Within GGA-PBE, AlYGe (010) [Cmcm] (5.2 Å thick layer) is found to have a work function of 2.9 eV.

Within PET-MAD-S 1.6 (machine-learned potential), ZnGeN2 (11-20) [P3m1] (6.4 Å thick layer) is found to have a surface energy of 1.3 J/m².

Li3P [P6/mmm] was studied in GGA-PBEsol, where its mean electron effective mass equals 0.38 electron masses.

A neutral bismuth self-interstitial (Bi_i) in BiSbSeTe2 [Cm] (30-atom supercell, elemental reference states) was studied in PBE+D3(BJ), where its formation energy equals 1.9 eV.

Within GGA-PBE, Mo2W (10-10) [P-3m1] (15.3 Å thick layer) is found to have a work function of 4.1 eV.

wurtzite MgO (10-10) [P63mc] (14.3 Å thick layer) was studied in PW91, where its electron affinity equals 2.5 eV. In experiments on MgO (Fm-3m), the electron affinity is 0.85 eV.

A neutral vacancy on the zirconium sublattice (VZr) in ordered Hf0.2Zr0.8N [I4/m] (30 atoms per supercell) was studied in r²SCAN, where its mean outward shift of the defect site's first shell of neighbours equals 0.093 Å and its largest shift of a host atom equals 0.140 Å.

Within GGA-PBEsol, ordered Sn0.25Ge0.125Si0.625 [Cm] is found to have a lattice constant a of 8.072 Å, a lattice constant b of 8.130 Å, a lattice constant c of 5.738 Å, a density of 3.972 g/cm³, a mean distance to the nearest neighbour of 2.441 Å and a mean distance from Ge to its 4 nearest neighbours of 2.477 Å.

Within GGA-PBE, ordered Sn0.25Si0.75 [P3m1] is found to have a highest zone-centre vibration of the computed cell of 449.1 cm⁻¹ and an energy of mixing from Si and Sn in the P63/mmc structure of 142.8 meV/atom.

Within PW91, AlGaO3 (11-20) [R-3] (4.9 Å thick layer) is found to have an electron affinity of 4.8 eV.

Within GGA-PBEsol, a (0001) film of In2O3 (about 10 Å thick, with Sc for the outermost In) is found to have a mean distance to the nearest neighbour of 2.079 Å, a height between the outermost atoms of 7.226 Å and a distance from a replaced site to the nearest atom of the rest of the film of 2.003 Å.

Within MS2, MoTi [Cmmm] is found to have a density of states within about 0.2 eV of the Fermi level of 1.111 states/eV per atom and a mean Fermi velocity of 4.642 10⁵ m/s.

Within GGA-PBEsol, zincblende InP (110) [F-43m] (12.6 Å thick layer) is found to have an ionization potential of 5.2 eV. In the lab, it shows an ionisation energy of 5.68 eV (single crystal, (110) face, photoelectric threshold).

Within GGA-PBEsol, ordered Ge0.25Si0.75 [R3m] is found to have a lattice constant a of 3.888 Å and a lattice constant c of 19.04 Å.

alpha-quartz SiO2 (0001) (9.1 Å thick layer) was studied in HSE, where its ionization potential equals 9.6 eV. As measured, SiO2 (amorphous) has an ionisation energy of 9.4 eV.

Within MACE-MPA-0 (machine-learned potential), ordered Mg0.75Zn0.25O (11-20) [R-3m] (6.0 Å thick layer) is found to have a surface energy of 1.8 J/m².

Within r²SCAN, Ti4CN (100) [Cmmm] (3.5 Å thick layer) (remark: doubtful: it includes the strain energy of another functional's geometry) is found to have a surface energy of 2.7 J/m².

Within LDA, AlCuNi [F-43m] (remark: doubtful: it includes the strain energy of another functional's geometry) is found to have a formation energy of 0.0 eV per atom.

B2 AlRu (110) [Pm-3m] (17.0 Å thick layer) was studied in GGA-PBEsol, where its density of states within about 0.2 eV of the Fermi level equals 0.872 states/eV per atom.

Within mBJ, AlGa2BAs4 [Pm] is found to have a calculated band gap of 1.1 eV.

A neutral vacancy on the strontium sublattice (v_Sr) (site 1 of 3) in MnVSr3O8 [R3m] (26-atom supercell, elemental reference states) was studied in GGA-PBEsol, where its formation energy equals 7.0 eV.

Rhenium-site gallium (GaRe) in ReHgO3 [Pm-3m] (1 in every 8 substituted) was studied in r²SCAN, where its density of states within about 0.4 eV of the Fermi level equals 0.480 states/eV per atom.

Within PBE0@PBE, the (11-20) surface of Al2GaAs3 [P3m1] (4.0 Å film) is found to have a calculated smallest direct gap of 3.286 eV.

Within LDA, Ta2YLaO8 [P2] is found to have a mean distance from Y to its 8 nearest neighbours of 2.362 Å and a mean distance from La to its 8 nearest neighbours of 2.438 Å.

Within GGA-PBE, ordered Mg0.2Zn0.8S [R3m] is found to have a bulk modulus of 73 GPa.

Within GGA-PBEsol, Sb substituting for Si in Pt2GeSi [Pmc21] (under +1% of biaxial strain in the (001) plane (on the ordered crystal's own axes), 25% Sb) is found to have a density of states within about 0.4 eV of the Fermi level of 0.291 states/eV per atom.

A neutral gold-on-magnesium antisite (AuMg) (next to 3 Au and 9 Mg) in AuMg5 [R32] (supercell size: 24 atoms, chemical potential limit: Mg-rich) was studied in PET-OMAD-S (machine-learned potential), where its formation energy equals 0.2 eV.

orthorhombic perovskite MgNaF3 (001) (5.4 Å thick layer) was studied in HSE06@PBE, where its calculated band gap equals 7.8 eV.

Within SCAN, a neutral vacancy on the oxygen sublattice (VO) in cubic ZrBaO3 (40-atom supercell, elemental reference states) (remark: doubtful: it includes the strain energy of another functional's geometry) is found to have a formation energy of 7.2 eV.

Ta2O5 [Cmmm] was studied in LDA, where its calculated widest gap near the Fermi level equals 2.019 eV and its calculated gap between filled and empty levels equals 2.019 eV. Measurements on Ta2O5 (phase not stated) find a band gap of 4.0 eV (n-type).

V4TiSi3 (101) [I4/mcm] (8.5 Å thick layer) was studied in r²SCAN, where its work function equals 4.3 eV.

Within r²SCAN, MgCaGe (110) [F-43m] (4.8 Å thick layer) is found to have an ionization potential of 3.3 eV.